Simulation summary

reaction Ni(acac)2* → Ni(CH3C(O)CC(CH3)O)(acac)* + H* on Al/Ni-terminated NiAl(110) precovered with 21.9 Ni per nm², 1.64 nm² cell, acac: acetylacetonate by RPBE//rev-vdW-DF2 (remark: the surface itself rearranges; may include the slab's own magnetism; the program warned about an electronic state) => energy of the transition state relative to the gas-phase reactant 1.31 eV
amorphous In-Ga-Zn oxide (In:Ga:Zn = 2:1:1), O atom (bonded to 3 In at 2.05 to 2.09 Å), defect-free, quenched sample 3 by HSE06 on r2SCAN geometries (remark: such values missed their lab check; a learned potential made the glass) => quadrupole coupling C_Q of ¹⁷O 5.02 MHz
Sc-doped wurtzite GaN with Sc on 8.33% of cation sites, (0001) growth plane, +3% biaxial strain, disorder represented by a single quasi-random Ga44Sc4N48 supercell by r2SCAN+rVV10 => effective coordination number of Ga 4.0, mean bond length of Ga 1.976 Å, effective coordination number of Sc 4.0, mean bond length of Sc 2.095 Å, effective coordination number of N 4.0, mean bond length of N 1.983 Å
amorphous Hf2Si2O5N2 network, reaction Hf-N + H2O → Hf-OH + H-N of one molecule with one Hf-N bond, at one 2.12 Å bond picked as typical, with the attacked Hf bonded to 3 O and 2 N, and the leaving N to 1 Si and 2 Hf at angles of 99° and 135° to the bond, at the transition state by r2SCAN+rVV10 (remark: a learned potential made the glass; the attacked bond doesn't fully break) => imaginary wavenumber with the rest of the glass held still 600 cm-1, distance from the attacked Hf to the leaving N 2.32 Å, distance from the attacked Hf to the molecule's O 2.20 Å, distance from the molecule's O to the transferred H 1.18 Å, distance from the leaving N to the transferred H 1.29 Å
otherwise hydrogen-covered germanium (110) surface, reaction B2H6(g) → BH3* + BH3(g) (dissociative adsorption) at two bonded surface atoms (bare Ge and bare Ge), periodic surface cell, 1.36 nm² by HSE06-D3(BJ)//r2SCAN+rVV10 (remark: not checked against measurements) => adsorption energy before reaction (negative if bound) -0.39 eV, reaction energy (from the separated reactants to the separated products) 1.04 eV, reaction energy (from the separated reactants to the separated products, at the best site found) 0.98 eV
4H-SiC, pair made of N at an interstitial site and a substitutional Ti impurity at the Si site, 4H polytype, charge -1, Cs symmetry, local vibrational mode: the highest of 4, an asymmetric C-N-Si stretch by DFT (r2SCAN) => harmonic wavenumber 1425 cm-1, harmonic wavenumber (¹⁵N in place of ¹⁴N at the defect's N) 1395 cm-1, harmonic wavenumber (¹³C in place of ¹²C at a C 1.38 Å from the defect's N) 1408 cm-1
gas-phase electron-impact dissociative ionization Sr(OH) + e⁻ → OH⁺ + Sr + 2e⁻ by PBE0-D3(BJ)//ωB97X-D3(BJ) (remark: not checked against measurements) => thermochemical threshold energy at 0 K 17.03 eV
interstitial H near the interface of Al2O3 on Si(001), 7.9 Å into the Si from interface 2, the lower (001) face of Si against Al2O3, bonded to 2 Si at charge +1, bonded to 1 Si at charge -1 by TASK (remark: one site in one model; shallow levels aren't counted) => stable charge with the Fermi level at the VBM of Si 1 e, stable charge with the Fermi level at the CBM of Si -1 e